DFT results

Task: estimate the r2SCAN result for Ti2Fe3Sb2 (space group R3m).
Answer: formation energy -0.22 eV atom⁻¹

Q: What does r2SCAN give for MoO3 (space group Pc)?
A: The formation energy is -2.06 eV atom⁻¹.
In the lab, MoO3 (orthorhombic, Pnma) shows a formation enthalpy of -745.17 kJ/mol (298.15 K, combustion calorimetry).

Q: What does r2SCAN+rVV10 give for TlSr2BiS4 (space group P2/c)?
A: The formation energy is -1.48 eV atom⁻¹.

Task: estimate the r2SCAN+rVV10 result for BaMgTe2 (space group R-3m).
Answer: formation energy -1.48 eV atom⁻¹